Simulation summary

We ran r2SCAN meta-GGA on delta-Ni2Al3 [P-3m1] and found that its ⟨q_Bader⟩(Ni) is -2.67 e and its ⟨q_Bader⟩(Al) is 1.78 e.